Computed values

r2SCAN+rVV10 run on Ba3SiBr2 (space group Immm) finished: occupation n_5p per Ba atom = 5.9, centroid of the occupied Ba 5p PDOS (EF = 0) = -14.17 eV, occupation n_3p per Si atom = 4.4, centroid of the occupied Si 3p PDOS (EF = 0) = -0.61 eV, occupation n_4p per Br atom = 5.8, centroid of the occupied Br 4p PDOS (EF = 0) = -5.51 eV
r²SCAN run on CoFe2 (space group C2/m, No. 12) finished: occupation n_3d per Fe atom = 6.7, centroid of the occupied Fe 3d PDOS (EF = 0) = -2.76 eV, occupation n_3d per Co atom = 7.7, centroid of the occupied Co 3d PDOS (EF = 0) = -2.92 eV
r²SCAN run on InAg2Ca (space group P6_3/mmc, No. 194) finished: occupation n_4d per Ag atom = 9.8, centroid of the occupied Ag 4d PDOS (EF = 0) = -5.08 eV, occupation n_5s per In atom = 1.5, centroid of the occupied In 5s PDOS (EF = 0) = -5.56 eV, occupation n_5p per In atom = 2.8, centroid of the occupied In 5p PDOS (EF = 0) = -2.18 eV
r2SCAN+rVV10 run on C9H13Cl2N3O4PtS (space group P-1, No. 2) finished: occupation n_2p per C atom = 2.8, occupied C 2p band center relative to the valence band maximum = -5.44 eV, occupation n_2p per O atom = 4.5, occupied O 2p band center relative to the valence band maximum = -4.23 eV, occupation n_3p per S atom = 2.4, occupied S 3p band center relative to the valence band maximum = -6.76 eV
r2SCAN+rVV10 run on ScRbCs2Br6 (space group Pmmn, No. 59) finished: occupation n_5p per Cs atom = 6.0, occupied Cs 5p band center relative to the valence band maximum = -6.73 eV, occupation n_4p per Rb atom = 6.0, occupied Rb 4p band center relative to the valence band maximum = -9.13 eV, occupation n_3d per Sc atom = 1.5, occupation n_4p per Br atom = 5.6
r2SCAN+rVV10 run on HfRbCsCl6 (space group P-31c, No. 163) finished: occupation n_5p per Cs atom = 6.0, occupied Cs 5p band center relative to the valence band maximum = -5.95 eV, occupation n_4p per Rb atom = 6.0, occupied Rb 4p band center relative to the valence band maximum = -8.49 eV, occupation n_5d per Hf atom = 2.4, occupation n_3p per Cl atom = 5.5
r²SCAN run on La2RhPt3P4 (space group P-4m2) finished: occupation n_5d per La atom = 2.2, centroid of the occupied La 5d PDOS (EF = 0) = -3.32 eV, occupation n_4f per La atom = 0.2, centroid of the occupied La 4f PDOS (EF = 0) = -2.27 eV, occupation n_4d per Rh atom = 8.3, centroid of the occupied Rh 4d PDOS (EF = 0) = -2.66 eV
r2SCAN+rVV10 run on C32H28N10O4S2 (space group P-1, No. 2) finished: occupation n_2p per C atom = 2.7, occupied C 2p band center relative to the valence band maximum = -5.18 eV, occupation n_1s per H atom = 0.6, occupied H 1s band center relative to the valence band maximum = -6.46 eV, occupation n_2p per O atom = 4.8, occupied O 2p band center relative to the valence band maximum = -3.89 eV
r²SCAN run on Ag6SbF12 (space group R-3, No. 148) finished: occupation n_2p per F atom = 5.6, centroid of the occupied F 2p PDOS (EF = 0) = -4.83 eV
r²SCAN run on Zr3PdGa3 (space group C2/m) finished: occupation n_4p per Ga atom = 2.4, centroid of the occupied Ga 4p PDOS (EF = 0) = -2.46 eV
r²SCAN run on ZrPo (space group P6_3/mmc, No. 194) finished: occupation n_4d per Zr atom = 3.3, centroid of the occupied Zr 4d PDOS (EF = 0) = -2.29 eV, occupation n_6p per Po atom = 4.2, centroid of the occupied Po 6p PDOS (EF = 0) = -4.32 eV
r²SCAN run on AuCuTeSe3 (space group P2_1/m, No. 11) finished: occupation n_3d per Cu atom = 9.7, centroid of the occupied Cu 3d PDOS (EF = 0) = -2.37 eV, occupation n_5d per Au atom = 9.5, centroid of the occupied Au 5d PDOS (EF = 0) = -4.89 eV, occupation n_5s per Te atom = 1.9, centroid of the occupied Te 5s PDOS (EF = 0) = -11.38 eV